Calculations on C15H16N4O4 [No. 20] with r²SCAN+rVV10 yield a mean electron effective mass of 4.10 electron masses.
With r²SCAN+rVV10, we obtain for K3CeNp2S6 [No. 12] a net magnetic moment of 0.8 μB per atom.
With r²SCAN+rVV10, we obtain for CuVO(SeO3)2 [No. 14] an electrons per atom (filled shells, O 2p) of 4.7 and a band centre from the valence band top (filled shells, O 2p) of -4.46 eV.
With r2SCAN meta-GGA, we obtain for TlNp2F8 [C2/m] a volume of 16 Å³ per atom.
Calculations on Sc2CoZn [No. 225] with r2SCAN meta-GGA yield a formation energy of -0.3 eV per atom.
Calculations on Sc2ZnP [No. 38] with r2SCAN meta-GGA yield an interband ε2 (0.5 eV) of 55, an interband ε2 (0.75 eV) of 30, an interband ε2 (1 eV) of 16, an interband ε2 (1.25 eV) of 13, an interband ε2 (1.5 eV) of 11 and an interband ε2 (2 eV) of 8.5.
Calculations on Co2S3 [No. 167] with r2SCAN meta-GGA yield a formation energy of -0.5 eV per atom. As measured, Co2S3 (phase not stated) has a formation enthalpy of -51 kcal/mol (298 K).
Calculations on La8Au2Zn [No. 12] with r2SCAN meta-GGA yield an interband ε2 (0.5 eV) of 90, an interband ε2 (0.75 eV) of 64, an interband ε2 (1 eV) of 46, an interband ε2 (1.25 eV) of 39, an interband ε2 (1.5 eV) of 33 and an interband ε2 (2 eV) of 22.